DFT results

| compound | space group | case | theory | remark | effective mass of electrons [m_e] |
|---|---|---|---|---|---|
| trigonal gallium aluminum arsenide GaAl2As3 | P3m1 | +0.8% [1-100] uniaxial strain | PBEsol | - | 0.08 |
| Al6PAs5 | Pm | - | LDA | - | 0.31 |
| monoclinic indium gallium aluminum nitride In2Ga5AlN8 | Cm | +4.5% biaxial strain parallel to (100), zero out-of-plane strain | PBEsol | - | 0.10 |
| orthorhombic Al3PAsSb | Imm2 | - | PBE+D3 | doubtful | 0.35 |
| tetragonal ordered Cd0.5Zn0.5S | P-4m2 | - | PBE | - | 0.14 |
| Ga3ScO6 | Cm | -2.4% biaxial strain in the (001) plane | PBEsol | - | 0.32 |
| Al4Se3S | P3m1 | +3% biaxial strain in the (0001) plane, other dimensions held | PBE+D3(BJ) | - | 0.67 |
| orthorhombic K2GeAs2 | Ibam | +1% isotropic strain within the (001) plane | PBEsol | - | 1.07 |